First-principles data

At the MACE-MPA-0 (machine-learned potential) level, ordered Na₀.₅Li₀.₅NbO₃ (space group #146) shows an average volume per atom of 12.6 A^3/atom.
According to MACE-MPA-0 (machine-learned potential), ordered Ga₀.₅Al₀.₅P₀.₅Sb₀.₅ (space group #160) (-2.25% biaxial strain in the (0001) plane) has an average volume per atom of 24.4 A^3/atom.